DFT results

* Ni5AlSe2 in I4/mmm: HSE06+D3(BJ) calculated electronic band gap 0.0 eV
* Ca$_2$PdCuP$_2$ in P$\bar{6}$m2, (0001) biaxial strain, ε = +2%: M06-SX calculated electronic band gap 0.0 eV
* 2H-WSe$_2$ in P6$_3$/mmc: hybrid DFT (HSE06) calculated electronic band gap 1.5 eV; vs expt.: band gap 1.2 eV (n-type)
* CdMg3S4 in I-42m: SOGGA calculated electronic band gap 2.7 eV
* AgLi$_2$IrH$_6$ in P$\bar{3}$m1, (0001) biaxial strain, ε = -0.5%: AM05 calculated electronic band gap 1.8 eV
* LaTlS$_2$ in R$\bar{3}$m: SCAN calculated electronic band gap 2.4 eV
* NdIrSb in I4$_1$md, 3 GPa: hybrid DFT (HSE06) calculated electronic band gap 0.0 eV
* Nb$_3$TaTi$_4$ in P4/mmm, at the lattice parameters of Nb$_3$TaMo$_4$: DFT (PBEsol) calculated electronic band gap 0.0 eV
* Pb$_2$FeTaO$_6$ in P4/mmm: MS2 (remark: not the ground state) calculated electronic band gap 0.0 eV
* CsPo in Pbam: DD-r2SCANH calculated electronic band gap 1.7 eV
* C$_{10}$H$_4$Br$_2$N$_4$S$_4$ in P2$_1$/c: TASK calculated electronic band gap 1.6 eV
* LaRuCrSi$_2$ in I$\bar{4}$m2: DFT (PBEsol) calculated electronic band gap 0.0 eV